Computed values

Within DFT-HSE06, FeNiO3 (R-3) is found to have a net magnetic moment of 0.4 μB/atom. BaSrPt2As2 (P-3m1) was studied in SCAN+rVV10, where its formation energy equals -1.2 eV/atom. Within DFT-r2SCAN, Ti2Bi5Se12 (C2/m) is found to have a volume of 28 Å³/atom. YIr2Sn (I4/mmm) was studied in DFT-r2SCAN, where its computed band gap equals 0.0 eV. Within rVV10, HfPt2Se6 (R-3) (remark: without LO-TO splitting) is found to have a highest zone-center phonon frequency of 212 cm-1. Within DFT-r2SCAN, Hg3ZnTe4 (Amm2) (at 1 GPa) (remark: without LO-TO splitting) is found to have a highest zone-center phonon frequency of 165 cm-1. Pb6S2TeSe3 (Amm2) was studied in DFT-HSE06 (remark: doubtful: the cell and its end members may not have kept one structure), where its energy of mixing from Pb3SSe2 and Pb3STe2 in the I4/mmm structure equals 12.51 meV/atom. Within BLYP, Al4N2PSb (Pm) (+1% uniaxial strain along [001]) is found to have a density of states within about 0.2 eV of the Fermi level of 0.119 states/eV per atom, an energy relative to the unstrained cell of 0.560 meV/atom and a uniaxial stress, positive in tension of 1.157 GPa. Within DFT-r2SCAN, MgY2ScAs (P4/mmm) is found to have a volume of 30 Å³/atom. Within DFT (LDA), MgCu2SiSeTe3 (Cm) (on the lattice of MgCu2SiSTe3) is found to have a computed smallest direct gap of 0.854 eV. Within r²SCAN+rVV10, CaMg5Se6 (C2/m) (-1% biaxial strain in the (100) plane) is found to have a volume of 21 Å³/atom. Within DFT-r2SCAN, InGa3AlAs5 (R3m) (remark: without LO-TO splitting) is found to have a highest zone-center phonon frequency of 372 cm-1.